First-principles data

Ba3Mg3Au6ZnCd2 in C2 by r2SCAN -> calculated density 8.672 g/cm3, mean nearest-neighbor separation 2.893 Å, unit-cell parameter a 6.336 Å, unit-cell edge length b 18.90 Å, cell parameter along the c axis 7.008 Å, cell angle beta (conventional cell) 116.8 deg
Cr2Hf2C3 in C2/m by HSE03 -> electronic density of states near the Fermi level (within about 0.2 eV) 0.471 states/eV per atom
CdZn2Te3 in Cmc21 by PBEsol -> formation enthalpy -0.39 eV/atom
Ti2NiAl(100) surface in I4/mmm, slab thickness = 10.3 Å by optPBE-vdW -> calculated E_gap 0.00 eV
NbPd(100) surface in C2/m, slab thickness = 9.1 Å by r²SCAN+SOC -> E_vac − EF 4.36 eV
PtCu2Ag3 in Cm by BEEF-vdW -> electronic density of states near the Fermi level (within about 0.4 eV) 0.318 states/eV per atom
Sc3Ga in P63/mmc, (10-10) surface, 10.7 Å film by HSE06 (remark: doubtful: it includes the strain energy of another functional's geometry) -> surface energy σ 1.40 J m-2
InPO4(100) surface in I-4, slab thickness = 5.2 Å by HSE06 -> electron affinity (EA) 4.55 eV